- Hg3SiS2F6 (#164): r2SCAN+rVV10 (remark: elastically unstable) density 6.59 g/cc [measured: Hg3SiS2F6 (β, hexagonal): density = 6.73 g/cm³ (direct experimental density)]